Compound  Space group  System  Functional  Remark  Result
HfAg2Rb2S4  C222  -  r2SCAN  -  volume 27.6 Å3/atom
SO3  P-421c  -  rev-vdW-DF2  -  median photon energy hν for optical transitions 9.984 eV
ZnMg2GeO4  C2/m  -  WC  -  hole eff. mass (directional harmonic avg.) 1.564 mₑ
GaNi5P  P4/mmm  ε_biax = -0.8% in the (100) plane  HSE12  -  electronic DOS in a window of about ±0.2 eV centered on the Fermi energy 0.084 states/eV per atom; energy relative to the unstrained structure 1.450 meV per atom; ⟨σ_∥⟩ (tension positive) -2.640 GPa
ZnCdPb2Se4  Pm  -  r2SCAN  -  volume 31.6 Å3/atom
PbIn2Zr5  I4/mmm  -  PET-OMat-S (machine-learned potential)  -  frequency of the lowest Γ-point optical mode (negative values denote imaginary frequencies) 85.53 cm⁻¹
W4Zr5  I4/mmm  at the lattice parameters of Nb5W4  BEEF-vdW  -  electronic DOS in a window of about ±0.2 eV centered on the Fermi energy 1.228 states/eV per atom
Ta2Co3Cu  R-3m  -  RPA@r²SCAN  -  heat of formation -0.05 eV per atom
Al2AuAgO4  P-6m2  -  MACE-MPA-0 (machine-learned potential)  -  volume 11.5 Å3/atom
InPdU  P-62m  -  r2SCAN  doubtful: it includes the strain energy of another functional's geometry  heat of formation -0.44 eV per atom
Ni2RhFe5  I4/mmm  at the lattice parameters of Fe5RhPt2  PBEsol+DMFT  -  highest long-lived on-site d-electron moment in the paramagnetic (PM) phase 2.379 μB; max. instantaneous d moment 2.676 μB
PdSiTe  Pca21  ε_biax = +3% in the (100) plane, all other strains zero  PBEsol  doubtful: the average over energy may be far from the value at the Fermi level itself, and can even change the other way  electronic DOS in a window of about ±0.4 eV centered on the Fermi energy 0.239 states/eV per atom
Sn3Ni4Sb  Cm  -  SevenNet-0 (machine-learned potential)  -  heat of formation -0.28 eV per atom
BeSrSi  Pnma  -  HSE06  -  calculated E_g 0.00 eV
AgCaTeF  P4/nmm  [001] axis strained by +1%, remaining dimensions unchanged  PBEsol  -  calculated smallest valence-to-conduction band gap at the same k-point 1.287 eV
In3Rh4Sc  R-3m  [1-100], [0001] shear strain component = +2.25%  r²SCAN+SOC  -  calculated E_g 0.00 eV
Al2Se5  C2/m  -  M05-2X  -  calculated E_g 4.20 eV
Pd5Rh  Cmmm  -  PBEsol  -  electronic DOS in a window of about ±0.2 eV centered on the Fermi energy 2.028 states/eV per atom; Hill shear modulus 66.75 GPa; Hill-averaged Young's modulus 181.7 GPa; ν_H 0.361; longitudinal sound velocity v_l (polycrystalline) 5.008 km/s; transverse acoustic velocity v_T in polycrystalline form 2.336 km/s
In3AgAs2S2  P-4m2  -  PBEsol  without LO-TO splitting  highest Γ-point phonon frequency 284 cm⁻¹
PS2  C2/m  at the lattice parameters of AsS2  rev-vdW-DF2  -  hole eff. mass (directional harmonic avg.) 0.337 mₑ
Co9WTa2  R3m  ε_biax = +1.5% in the (10-10) plane  PBEsol  -  electronic DOS in a window of about ±0.4 eV centered on the Fermi energy 1.014 states/eV per atom; energy relative to the unstrained structure 8.278 meV per atom; ⟨σ_∥⟩ (tension positive) 7.699 GPa
AlGaMg6  P4/mmm  -  r2SCAN  -  elastic stiffness constant C33 77.45 GPa; ν_H 0.269; longitudinal sound velocity v_l (polycrystalline) 5.819 km/s; transverse acoustic velocity v_T in polycrystalline form 3.274 km/s; Θ_D (elastic) 397.8 K
Sc6C  P-31m  -  PBEsol  -  bulk modulus K 60 GPa
C8H18N2Te4  C2/m  -  rev-vdW-DF2  -  hole eff. mass (directional harmonic avg.) 1.074 mₑ
Cu4P2O9  Pnma  at the lattice parameters of Ni4P2O9  r2SCAN  -  calculated E_g 0.61 eV
AuCu3-type Al3Pu  -  ε_biax = +3% in the (001) plane  mBEEF  -  electronic DOS in a window of about ±0.4 eV centered on the Fermi energy 1.022 states/eV per atom; maximum spin magnetic moment on a single atom 5.440 μB; energy relative to the unstrained structure 17.79 meV per atom; ⟨σ_∥⟩ (tension positive) 4.833 GPa
antimony oxybromide  P4/nmm  ε_biax = +3% in the (001) plane  OFR2  -  electron effective mass m* 0.34 mₑ
Mn4Pt3  R3  at 15 GPa  HSE06  not the ground state  net magnetic moment μ 2.47 μ_B/atom
PdNiCo10Mn8  I4/mmm  ε_biax = +2.4% in the (001) plane  PBEsol  -  cell parameter a 4.047 Å; c-axis length 27.77 Å; density 8.717 g/cm^3; nearest-neighbor distance averaged over all atoms 2.433 Å; distance from nickel to the closest atom in its first coordination shell 2.533 Å; distance from Ni to its farthest first-shell neighbor 2.862 Å
Ga2Ag2S3Se  R3m  -  r²SCAN+D3(BJ)  -  electronic DOS in a window of about ±0.2 eV centered on the Fermi energy 0.356 states/eV per atom
Ag5Pt3  P4/mmm  -  PBEsol  -  Θ_D (elastic) 245.5 K
CoIr2Fe  Pmmn  -  PET-OMat-S (machine-learned potential)  -  frequency of the lowest Γ-point optical mode (negative values denote imaginary frequencies) 112.3 cm⁻¹